PBEsol on r²SCAN+rVV10 geometries predicts that Nd-doped, O-deficient anatase TiO2 (2 Nd_Ti + 1 V_O in 8 f.u.) (energetically preferred among sampled configurations, mechanically free, P1 structure, axes a ≤ b of the anatase parent cell) (remark: this method missed its lab check; the anatase cell is probably only metastable; the anatase cell is partly reconstructed) has an aa component of the electronic dielectric tensor of 5.22, a high-frequency relative permittivity ε_∞ in the b direction of 4.85 and an electronic (ion-clamped) permittivity along c of 4.93.